Calculated properties

Calculations on an O atom (bonded to 3 Ga at 1.80 to 2.01 Å) (the lower in coupling of 2 such) in amorphous Ga-Zn-O with Ga:Zn = 5:1 (defect-free, quenched sample 6) with DFT-r2SCAN (remark: such values missed their lab check; a learned potential made the glass) yield a C_Q(¹⁷O) of 4.25 MHz and a quadrupole asymmetry parameter η of 0.59.